formula	system	theory	remark	result
bare TiN(100)	reaction C4H12NSi* → CH3* + C3H9NSi* at a full inhibitor layer of bis(dimethylamino)dimethylsilane (bound by SiMe2(NMe2)2 → SiC4H12N* + C2H6N*; 1.1 per nm²), 1.78 nm² cell	rev-vdW-DF2//r2SCAN+rVV10	r2SCAN+rVV10 missed its lab check on layers' densities and losses; the products may lie far above their lowest places	reaction energy ΔE, products in the adsorbed state 1.49 eV
hydroxylated w-ZnO(0001) with 5.6 bridging OH nm⁻²	reaction MoF6 → MoF5* + F*, at a gas pressure of 10 Pa, in a 1.08 nm² simulation cell	transition-state theory on optB88-vdW//r2SCAN+rVV10	r2SCAN+rVV10 missed its lab check on sticking probabilities; includes a rearrangement of the surface; other bonds change too; the polar slab has an unscreened field	Arrhenius activation energy at 250 °C, relative to the adsorbed state 0.18 eV; log10(k/s⁻¹) from the adsorbed state at 250 °C 11.3; lg(r_f / s⁻¹) per site, reverse reaction excluded, T = 250 °C 4.2